First-principles data

When the (100) surface of Cd4HgSeTe4 [Imm2] (6.8 Å film) is calculated with DFT-HSE06, the mean NN distance is 2.727 Å, the vertical distance between the film's topmost and bottommost nuclei is 5.021 Å and the minimum interatomic distance is 2.604 Å.